First-principles data

Crystal	Symmetry	Case	Method	Remark	Result
Sc7Rh2Se2	Imm2	-	DFT (PBEsol)	-	Debye temperature Θ_D from the average sound velocity 349.0 K
ordered Hf0.125Ti0.875N	C2/m	Zr_Ti (site 4 of 4), 1 of 21 replaced	DFT (PBEsol)	-	energy of substitution 0.42 eV
Pd4Rh	R-3m	-	DFT (PBEsol)	-	lowest zone-center optical phonon frequency (negative if imaginary) 58.99 cm⁻¹
Sn3RuSr	I4mm	-	r²SCAN+SOC	-	computed E_gap 0.00 eV
Ru7Nb6Ta(110) slab	C2/m	8.5-Å-thick slab	DFT (PBEsol)	-	work function 4.31 eV
Nb3Se2	I4/mmm	ultrathin sheet, 3L	optB88-vdW	-	average DOS within approximately ±0.2 eV of the Fermi level 0.381 states/eV per atom
Ca2Pt3CuAl4	P-4m2	neutral Ca-on-Pt antisite (4-fold site), 30-atom cell, from the pure elements	MS-PBEl	doubtful: it includes the strain energy of another functional's geometry	defect formation enthalpy ΔH_f 4.14 eV
Ba2TeH2	I4/mmm	(101) surface, 12.4 Å film	DFT (PBEsol)	-	computed E_gap 1.68 eV
InCd2NaS4(100) slab	I-42m	9.0-Å-thick slab	DFT (PBEsol)	-	IP 5.73 eV
Ta3V2Mo3	Immm	(010) surface, 11.2 Å film	DFT (PBEsol)	-	work function 4.76 eV
In4AlP2Sb3	Cm	-	DFT (PBEsol)	-	cell volume per atom 29.4 Å³/atom
AlNi2TaGe2	I4mm	-	HSEsol	-	cell volume per atom 13.2 Å³/atom
RhTi3Hf2	R-3m	Ru_Rh, 1 of 4 replaced	vdW-DF2	-	energy of substitution 0.33 eV
ZnAg4Sr	P-6m2	Pd_Ag (8-fold site), 1 of 24 replaced	r²SCAN-L	doubtful: it includes the strain energy of another functional's geometry	energy of substitution -0.62 eV
Au2SnF8	P-1	-	r²SCAN+D3(BJ)	-	computed E_gap 1.93 eV
GaZn2Ti3(100) slab	Cmmm	5.9-Å-thick slab	DFT (PBEsol)	-	average DOS within approximately ±0.2 eV of the Fermi level 1.308 states/eV per atom
Ni4La2P3	I-4m2	-	hybrid DFT (HSE06)	-	average DOS within approximately ±0.2 eV of the Fermi level 0.193 states/eV per atom
In4CuAg	Fmmm	neutral Ag_i, cell size N_atoms = 24	AM05	doubtful	average DOS within approximately ±0.4 eV of the Fermi level 0.302 states/eV per atom
Pd4BaB	Pnma	neutral V_Ba, cell size N_atoms = 24	hybrid DFT (HSE06)	-	average DOS within approximately ±0.4 eV of the Fermi level 0.217 states/eV per atom
TaHfS2Se2	P3m1	neutral V_Se (next to 3 Hf), cell size N_atoms = 24	r²SCAN+D3(BJ)	-	mean radial shift ⟨Δr⟩ of the defect's first neighbours (negative if inward) -0.015 Å; maximum host-atom displacement 0.038 Å
GdCsTe4	P4/nbm	-	LDA+U	-	magnetization M 1.17 μ_B/atom
SnPb2MgSe4	C2/m	-	DFT (PBEsol)	without LO-TO splitting	highest-frequency Γ mode without LO–TO splitting 198 cm⁻¹
α-B	R-3m	(10-11) surface, 8.0 Å film	DFT (r2SCAN)	-	surface energy γ 2.45 J/m²
TaS2H	R3m	sheet, 4 layers	HSE06+D3	doubtful	E_vac − E_CBM 3.91 eV
Ni2PtCo	P4mm	-	EAM (force field)	-	cell volume per atom 11.7 Å³/atom
AlMnB	C2/m	-	PET-OMat-S (machine-learned potential)	-	cell volume per atom 10.5 Å³/atom
Zn9Hf2Sc(100) slab	C2/m	4.2-Å-thick slab	hybrid DFT (HSE06)	-	computed E_gap 0.00 eV
beta-Cr2N	P-31m	-	PBEsol+DMFT	-	largest persistent d-electron local moment in the paramagnet 0.482 μ_B; maximum instantaneous local moment of a d shell 2.064 μ_B
ZnPt2SrGe	-	film with its surfaces parallel to the (100) planes, around 9 Å in thickness, indices relative to the ordered structure's axes	WC	doubtful	average DOS within approximately ±0.2 eV of the Fermi level 0.437 states/eV per atom
ScO(11-20) slab	R-3m	9.8-Å-thick slab	WC	doubtful: it includes the strain energy of another functional's geometry	surface energy γ 1.30 J/m²
ordered TaPtSi0.75Ge0.25	Pm	-	HISS+SOC	-	average DOS within approximately ±0.4 eV of the Fermi level 0.354 states/eV per atom
ordered Sr0.25Ca0.75Zn2	P3m1	-	DFT (r2SCAN)	-	average DOS within approximately ±0.4 eV of the Fermi level 0.436 states/eV per atom